Computed values

Task: estimate the mBEEF result for tetragonal Nb₂TiNi [P4mm].
Answer: volume 16 Å³/atom

Q: What does r²SCAN give for PdCo8 [I4/mmm] (+2% biaxial strain in the (001) plane)?
A: The volume is 12 Å³/atom.

Task: estimate the GGA-PBEsol result for trigonal La₄Sc₂O₉ [P3̄m1].
Answer: hole mass (harmonic mean over directions) 1.740 m_e

Task: estimate the vdW-DF3-opt2 result for wurtzite BP (uniaxial strain ε = -1.6% along [112̄0]).
Answer: calculated band gap 0.8 eV
In experiments on unstrained BP (F-43m), the band gap is 2.0 eV (298 K).

Q: What does GGA-PBEsol give for tetragonal MgZr₂Rh [P4mm] (under uniaxial strain of +1.5% in the [110] direction, other dimensions fixed) (remark: without LO-TO splitting)?
A: The top optical phonon is 278 cm-1.

Task: estimate the PET-MAD-S 1.6 (machine-learned potential) result for triclinic AlGaNP [P1] (uniaxial strain ε = +1.5% along [100]).
Answer: energy relative to the unstrained cell 1.722 meV/atom and uniaxial stress, positive in tension 2.389 GPa

Q: What does GGA-PBEsol give for In4N2PSb [P3m1] (-2% biaxial strain in the (0001) plane) (remark: doubtful)?
A: The energy relative to the unstrained cell is 6.094 meV/atom.

Task: estimate the r²SCAN result for tetragonal MgCu₂Ga [P4/mmm] (+2.4% [100]/[001] shear strain) (remark: without LO-TO splitting).
Answer: top optical phonon 308 cm-1